Calculated properties

| Crystal | Method | Remark | Hf–S bond length to the nearest neighbor (q = 0) [Å] | Bader charge of the Hf atom in charge state 0 [e] | H–S bond length to the nearest neighbor (q = 0) [Å] | H height above the top atomic layer in charge state 0 [Å] | Bader charge of the H atom in charge state 0 [e] | M_tot (spin only, q = -1) [Bohr magnetons] |
|---|---|---|---|---|---|---|---|---|
| Hf-doped 2H-WS2 monolayer (free-standing) with Hf replacing W and a neighbouring adsorbed H atom | HSE | the same atoms are lower as another defect; such sites, shapes and spins missed their lab check | 2.48 | 1.96 | 1.35 | 1.25 | 0.08 | 0.0 |